| Formula | Symmetry | Functional | Remark | Result |
|---|---|---|---|---|
| Cs₃F₂Br | P3̄m1, #164 | SevenNet-0+D3(BJ) (machine-learned potential) | - | C44 10.66 GPa; Poisson's ratio (Voigt–Reuss–Hill average) 0.279; polycrystalline longitudinal sound velocity 2.622 km/s; transverse elastic wave velocity in the polycrystal 1.452 km/s; Debye temperature ΘD from the average sound velocity 149.8 K |
| CrTi₂SiC₄ | P3m1, #156 | PET-OMat-S (machine-learned potential) | - | C44 58.68 GPa; Poisson's ratio (Voigt–Reuss–Hill average) 0.329; polycrystalline longitudinal sound velocity 8.113 km/s; transverse elastic wave velocity in the polycrystal 4.093 km/s; Debye temperature ΘD from the average sound velocity 598.1 K |
| FeInF₆ | R3̄, #148 | DFT-PBEsol | not the ground state | C44 39.67 GPa; maximum site-projected spin moment 4.052 μB; Poisson's ratio (Voigt–Reuss–Hill average) 0.012; polycrystalline longitudinal sound velocity 3.522 km/s; transverse elastic wave velocity in the polycrystal 2.475 km/s; Debye temperature ΘD from the average sound velocity 330.8 K |
| Be₂Zn₃S₄Se | I4̄m2, #119 | MACE-MPA-0+D3(BJ) (machine-learned potential) | - | C44 54.49 GPa; Poisson's ratio (Voigt–Reuss–Hill average) 0.301; polycrystalline longitudinal sound velocity 5.819 km/s; transverse elastic wave velocity in the polycrystal 3.104 km/s; Debye temperature ΘD from the average sound velocity 394.9 K |
| Cd₃Zn₃S₅Se | P3m1, #156 | Stillinger-Weber (force field) | - | C44 33.22 GPa; Poisson's ratio (Voigt–Reuss–Hill average) 0.283; polycrystalline longitudinal sound velocity 5.171 km/s; transverse elastic wave velocity in the polycrystal 2.843 km/s; Debye temperature ΘD from the average sound velocity 333.3 K |
| CdYAsSe | R3m, #160 | PET-OMat-S (machine-learned potential) | - | C44 5.21 GPa; Poisson's ratio (Voigt–Reuss–Hill average) 0.418; polycrystalline longitudinal sound velocity 3.337 km/s; transverse elastic wave velocity in the polycrystal 1.252 km/s; Debye temperature ΘD from the average sound velocity 132.8 K |
| AuPd₂Sn | I4̄m2, #119 | PET-OMat-S (machine-learned potential) | - | C44 24.40 GPa; Poisson's ratio (Voigt–Reuss–Hill average) 0.429 |
| Pb₃Si₁₁ | I4̄m2, #119 | PET-OMat-S (machine-learned potential) | - | C44 43.16 GPa; Poisson's ratio (Voigt–Reuss–Hill average) 0.273; polycrystalline longitudinal sound velocity 4.870 km/s; transverse elastic wave velocity in the polycrystal 2.723 km/s; Debye temperature ΘD from the average sound velocity 311.8 K |
| CdHg₃S₃Te | R3m, #160 | Stillinger-Weber (force field) | - | C44 21.33 GPa; Γ-point frequency of the computational cell's topmost phonon branch 346.9 1/cm; Poisson's ratio (Voigt–Reuss–Hill average) 0.324; polycrystalline longitudinal sound velocity 3.551 km/s; transverse elastic wave velocity in the polycrystal 1.814 km/s; Debye temperature ΘD from the average sound velocity 201.6 K |
| HfSeH₂ | R3m, #160 | MACE-MPA-0 (machine-learned potential) | - | C44 67.23 GPa; Poisson's ratio (Voigt–Reuss–Hill average) 0.153; polycrystalline longitudinal sound velocity 4.487 km/s; transverse elastic wave velocity in the polycrystal 2.872 km/s; Debye temperature ΘD from the average sound velocity 411.7 K |
| La₂Pd₂GaAs | P6̄m2, #187 | PET-OMAD-S (machine-learned potential) | - | C44 12.90 GPa; Poisson's ratio (Voigt–Reuss–Hill average) 0.419; polycrystalline longitudinal sound velocity 3.537 km/s; transverse elastic wave velocity in the polycrystal 1.322 km/s; Debye temperature ΘD from the average sound velocity 159.2 K |
| MgGeN2 | R3m | PET-OMat-S (machine-learned potential) | - | C44 54.93 GPa; Poisson's ratio (Voigt–Reuss–Hill average) 0.266; polycrystalline longitudinal sound velocity 7.191 km/s; transverse elastic wave velocity in the polycrystal 4.059 km/s; Debye temperature ΘD from the average sound velocity 582.0 K |
| Cd₅Se₄Te | R3m, #160 | PET-OMAD-S (machine-learned potential) | - | C44 12.09 GPa; Poisson's ratio (Voigt–Reuss–Hill average) 0.367; polycrystalline longitudinal sound velocity 3.441 km/s; transverse elastic wave velocity in the polycrystal 1.575 km/s; Debye temperature ΘD from the average sound velocity 171.4 K |
| Pt₇Ni₂ | P3̄1m, #162 | SevenNet-0 (machine-learned potential) | - | C44 42.52 GPa; Poisson's ratio (Voigt–Reuss–Hill average) 0.382; polycrystalline longitudinal sound velocity 3.944 km/s; transverse elastic wave velocity in the polycrystal 1.726 km/s; Debye temperature ΘD from the average sound velocity 236.4 K |
| Sc5AlN6 | P-3m1 | PET-OMAD-S (machine-learned potential) | - | C44 146.3 GPa; Poisson's ratio (Voigt–Reuss–Hill average) 0.195; polycrystalline longitudinal sound velocity 9.687 km/s; transverse elastic wave velocity in the polycrystal 5.961 km/s; Debye temperature ΘD from the average sound velocity 890.0 K |
| MgTiAuLi | F-43m | DFT-PBEsol | - | C44 88.56 GPa; Poisson's ratio (Voigt–Reuss–Hill average) 0.232; polycrystalline longitudinal sound velocity 4.925 km/s; transverse elastic wave velocity in the polycrystal 2.911 km/s; Debye temperature ΘD from the average sound velocity 381.4 K |